Computed values

α-cristobalite SiO₂(101) slab bearing 4.9 single silanols (≡Si-OH) per square nanometer of surface, band of the Si-O stretch of OH bonded to Si (mixed with the motion of the slab's own bonds; bend of OH bonded to Si; 7 modes per cell) at the reacting site after the step O-H* + RuCpEt(CO)2 → O-Ru(C5H5)(CO)2* + C2H6, 1.6 nm² supercell
functional: r²SCAN+rVV10
remark: such values missed their lab check in r2SCAN+rVV10; the product may have lower forms
ν̃_harm of the band's lowest-wavenumber component: 899 1/cm
ν̃_harm of the band's highest-wavenumber component: 973 1/cm

otherwise H-terminated Si(110), band of the bend of GeH bonded to Ge and two Si (2 modes per cell) at the reacting site after the step GeH4(g) → GeH3* + H* (at two bonded surface atoms (bare Ge and bare Ge)), 1.3 nm² supercell
functional: r²SCAN+rVV10
remark: the product may have lower forms
ν̃_harm of the band's lowest-wavenumber component: 573 1/cm
ν̃_harm of the band's highest-wavenumber component: 581 1/cm